Calculated properties

| formula | symmetry | functional | result |
|---|---|---|---|
| Hf9Ni5Ge8 | Immm | GGA-PBE | volume per atom 16.6 Å³ per atom |
| Pb2HfSnO6 | Pmm2 | GGA-PBE | directional harmonic mean hole mass ⟨1/m_h*⟩⁻¹ 0.653 mₑ |
| NaH | Fm-3m | PBE+D3(BJ) | computed minimum direct band gap 4.787 eV |
| Nb5MoC3P3 | P3m1 | GGA-PBE | computed energy gap 0.00 eV |